Calculated properties

r2SCAN+SOC predicts that iridium substituting for platinum (next to 6 Pt and 6 Rh) in Rh$_{5}$Pt$_{7}$ (C2/m, monoclinic) (site fraction 1/21) (remark: doubtful: it includes the strain energy of another functional's geometry) has a substitution energy of 0.08 eV. GGA-PBEsol predicts that platinum substituting for palladium in Nb$_{6}$VPd (I4/mmm, tetragonal) (site fraction 1/4) has a substitution energy of -0.92 eV. vdW-DF3-opt2 predicts that antimony substituting for iridium in A15 Nb$_{3}$Ir (site fraction 1/8) (remark: doubtful: it includes the strain energy of another functional's geometry) has a substitution energy of 1.12 eV. r2SCAN+D3(BJ) gives tellurium substituting for sulfur (site 2 of 2) in TaS$_{2}$ (R$\bar{3}$m, rhombohedral) (site fraction 1/16) a substitution energy of 1.50 eV. MACE-MPA-0 (machine-learned potential) predicts that tellurium substituting for antimony (site 4 of 5) in Ga$_{3}$Al$_{3}$PSb$_{5}$ (Pmm2, orthorhombic) (site fraction 1/10) has a substitution energy of -0.20 eV. GGA-PBEsol predicts that bromine substituting for oxygen in rutile GeO$_{2}$ (site fraction 1/16) has a substitution energy of 6.32 eV. DFT-LDA gives Pb substituting for Ga (next to 2 N) in Ga3NAs2 (C2221) (1 in 12) (remark: doubtful: it includes the strain energy of another functional's geometry) a substitution energy of 1.87 eV. r²SCAN predicts that niobium substituting for tantalum (11-fold site) in Ta$_{5}$Cu$_{4}$Ge$_{4}$ (P$\bar{1}$, triclinic) (site fraction 1/10) has a substitution energy of -0.33 eV.